Calculated properties

compound & system & theory & remark & average inverse phonon lifetime due to defects at 2 THz [ns⁻¹] & average inverse phonon lifetime due to defects at 3 THz [ns⁻¹] & average inverse phonon lifetime due to defects at 4 THz [ns⁻¹] & average inverse phonon lifetime due to defects at 6 THz [ns⁻¹] & average inverse phonon lifetime due to defects at 8 THz [ns⁻¹] & average inverse phonon lifetime due to defects at 12 THz [ns⁻¹] \\
\hline
3C-carborundum & Cl at an interstitial site, +1 charge state, 1 × 10²⁰ defects per cm³, excluding phonon scattering by free carriers & r2SCAN + T-matrix and Boltzmann transport & this method missed its lab check on dopants that give free carriers; the defect's scattering is probably a little low & 0.23 & 1.8 & 28 & 74 & 140 & 77 \\